With MS-B86bl, we obtain for Cu3Au-type Pt3In a density of states within about 0.2 eV of the Fermi level of 0.724 states/eV per atom and a mean Fermi velocity of 3.985 10⁵ m/s.
With GGA-PBEsol, we obtain for Au3Ag3Sn2 (P-6m2) (remark: without LO-TO splitting) a highest zone-center phonon frequency of 156 cm-1.
With PBE0-1/3, we obtain for Sb2SO6 (C2/c) a calculated band gap of 5.7 eV.
With r2SCAN+D3(BJ), we obtain for InGaS2 (R3m) (-0.5% uniaxial strain along [0001]) (remark: without LO-TO splitting) a highest zone-center phonon frequency of 340 cm-1.
Calculations on InSeO3F (P2_1/m) with HSEsol+SOC yield a hole mass (harmonic mean over directions) of 1.400 m_e.
With optB88-vdW, we obtain for Pb4SSe2Te (P2/m) (+1.6% biaxial strain in the (001) plane) a volume of 32 Å³/atom.
With GFN1-xTB (tight binding), we obtain for In6N5As (P31m) a lowest optical phonon at the zone centre (negative if imaginary) of 53.20 cm⁻¹.
With GGA-PBEsol, we obtain for Ca3Zn2Ga (P4/mmm) a volume of 24 Å³/atom.
With HSE, we obtain for In7As2Sb5 (R3m) (-1.5% uniaxial strain along [11-20]) a volume of 33 Å³/atom.
With r²SCAN, we obtain for Sr2CaS3 (P-3m1) a formation energy of -2.5 eV/atom.
With r2SCAN+D3(BJ)-ATM, we obtain for In3GaAs2P2 (Pmm2) an energy of mixing from In3GaP4 and In3GaAs4 in the Pmm2 structure of 4.552 meV/atom.
Calculations on LaRh2Pt3 (Cmmm) with GGA-PBEsol (remark: without LO-TO splitting) yield a highest zone-center phonon frequency of 255 cm-1.